1. a-InGaZnO$_4$ at a low density of 5.53 g/cm³, Ga atom (bonded to 4 O at 1.83 to 1.93 Å), melt-quench model no. 3, without defects: r²SCAN with semicore states (remark: such values missed their lab check; a learned potential made the glass; the sign means little, as η is near 1) gallium-71 quadrupolar coupling C_Q -17.4 MHz
2. Mo(OH)Cl$_4$(a) → MoOCl$_4$(a) + H(a) on the Si-terminated (110) face of Mo$_3$Si: harmonic transition-state theory on optB88-vdW//rev-vdW-DF2 (remark: the same calculation in rev-vdW-DF2 missed its lab check on barriers) lg(k$_{fwd}$/s⁻¹) at 200 °C 3.6, lg(k$_{fwd}$/s⁻¹) at 300 °C 5.2, lg(k$_{fwd}$/s⁻¹) at 400 °C 6.4, log₁₀(k_−1/s⁻¹), reverse step, per site with θ = 1 for each reacting adsorbate, T = 300 °C 4.8
3. fluorinated monoclinic HfO2(-111), with 18.3 F per nm², reaction HfCl3* + F* + HCl(g) → HfCl4* + HF(g) at a top Hf atom (originally bonded to already come out onto the surface, 6.3 Å from its site, and has 6 F), in a rebuilt form of the surface, 1.31 nm² cell: r²SCAN+rVV10 (remark: not checked against measurements; a state may be metastable; includes a rearrangement of the surface; the surface has many rebuilt forms, and lower ones may exist; the surface is metastable, as it has a lower form) ΔE$_{uptake}$ of the ligand 0.47 eV
4. reaction Si(CH3)3(OC(CF3)(CHC(CF3)(O)))* → hfac* + Si(CH3)3* on Ru(0001), hfac: hexafluoroacetylacetonate: RPBE//rev-vdW-DF2 E$_{TS}$ relative to the gas-phase reactant 1.58 eV
5. reactant complex of the gas-phase ligand exchange WOCl4 + Al(N(CH3)2)3 → WO(N(CH3)2)Cl3 + Al(N(CH3)2)2Cl, singlet state: PW6B95-D3(BJ)//ωB97X-D3(BJ) (remark: not checked against measurements) enthalpy minus the summed enthalpies of the isolated reactants, all at 298 K -115.7 kJ/mol
6. hydroxylated monoclinic HfO2(001), with 7.6 bridging OH per nm², reaction O-H* + Hf(NMe2)4 → O-Hf(NMe2)3* + HNMe2 (first ligand exchange), 1.06 nm² cell: HSE06-D3(BJ)//r²SCAN+rVV10 (remark: r2SCAN+rVV10 missed its lab check on barriers; a barrierless path may exist; a lower path may exist; crowded by its periodic images) E$_a$ from the adsorbed state 0.13 eV, ΔE‡ measured from the infinitely separated reactants -2.37 eV, barrier for the back reaction of the adsorbed products 0.31 eV
7. amorphous In-Ga-Zn oxide (In:Ga:Zn = 1:3:6), O atom (bonded to 2 Ga and 1 Zn; 3.56 Å from the defect) at interstitial H (charge -1; as H on metal; nearest metals Ga at 1.6 Å, Zn at 1.9 Å, Zn at 2.6 Å, Ga at 2.7 Å and Ga at 3.1 Å): DFT-r2SCAN (remark: such values missed their lab check; a learned potential made the glass; usually not the lowest form at this charge) ¹⁷O C_Q 5.48 MHz, EFG tensor asymmetry 0.85
8. gas-phase reaction Ru(C2H5)Cp(CO)2 + HOSiH2OSiH2OH → Ru(OSiH2OSiH2OH)Cp(CO)2 + C2H6, second reactant: a molecular model of a pair of neighbouring silanols; surface modeled: silica: PBE0-D3(BJ)//ωB97X-D3(BJ) (remark: not checked against measurements) H(products) − H(reactants) at 298 K -21.0 kJ/mol
9. CH$_3$F adsorbed on C54-TiSi$_2$(111) with Si termination: rev-vdW-DF2 (remark: this method missed its lab check) E$_{ads}$ (negative if bound) -0.19 eV, formation energy E$_f$ with respect to gaseous CH$_4$, HF and H$_2$ 0.92 eV
10. wurtzite Al$_{0.67}$Sc$_{0.33}$N with 8.33% Y on the cation sublattice, (0001) thin film, in-plane biaxial strain +1%, one Al$_{28}$Sc$_{16}$Y$_4$N$_{48}$ quasirandom supercell, homogeneous ferroelectric switching along the path through the planar h-BN-like configuration: DFT-PBEsol spontaneous polarisation along c, taken as half the switched charge 90.7 μC cm⁻²
11. a-Al$_2$O$_3$ with an OH site density of 7.2 sites/nm², reaction Mo(CO)6 → Mo(CO)5* + CO at a full inhibitor layer of butylphosphonic acid (bound by BuPO3H2 + OH* → PC4H10O3* + H2O; 5.4 per nm²), less one molecule per cell,, 1.11 nm² surface unit cell, gas-phase pressure of 10 Pa: transition-state theory on HSE06-D3(BJ)//r²SCAN+rVV10 (remark: not checked against measurements; from a constrained structure, not a true saddle; one patch of a glass that a learned potential made; the reference layer relaxed to a lower form; the slab has a lower form; with estimated vibrations) log10 of the first-order rate constant for reaction of the adsorbed species, in s⁻¹, at 250 °C -38.8
12. aluminium nitride, carbon at an interstitial site ($\mathrm{C_{i}}$), at the global minimum of its migration energy profile: DFT-HSE06 (remark: a rival form or path lies close; not checked against measurements) relaxation volume of the defect with charge +2, electron chemical potential at the VBM 12.7 Å³, trace of the relaxation volume tensor for q = +2, E$_F$ at the CBM 26.7 Å³